First-principles data

Calculations on orthorhombic GaI3Na2 (Immm) with WC yield a formation energy of -1.1 eV atom⁻¹.